Formula	Space group	Case	Functional	Remark	Result
Hf₃ZrN₄	P4/mmm, No. 123	neutral Zr-site vacancy, 32 atoms per supercell, pure elements as reference	PBE	-	defect formation enthalpy ΔH_f 2.23 eV
Ti2BC	P21/m	-	PET-OMat-S (machine-learned potential)	-	softest optical mode frequency at q = 0 (negative if unstable) 214.1 cm^-1
CdTeMoO₆	P-42₁m, No. 113	-	PBE	doubtful	harmonic average of the effective mass of holes over crystal directions 1.873 mₑ
B2 CoAl	Pm-3m	(110) surface, 3.9 Å film	LDA	-	E_surf 2.66 J/m^2
(11-20) SrPtAs surface	P6₃/mmc, No. 194	d_slab = 6.5 Å	PBE	-	E_surf 0.92 J/m^2
Mg₂Cd₄ZnHgTe₈	Imm2, No. 44	-	PBE0@PBE	-	computed bandgap energy 2.01 eV
MoWB₈	P-1, No. 2	-	PBEsol	-	volume 8.4 A^3/atom
KNa₃H₄	Pm-3m, No. 221	-	PET-OMAD-S (machine-learned potential)	-	isotropic shear modulus μ (Hill approximation) 15.19 GPa; Young's modulus (Voigt–Reuss–Hill average) 35.84 GPa; ΔH_mix relative to NaH (Fm-3m) and KH (Fm-3m) 43.02 meV per atom; Hill-averaged Poisson ratio 0.180; isotropic aggregate V_P 5.200 km/s; shear sound speed (polycrystalline) 3.250 km/s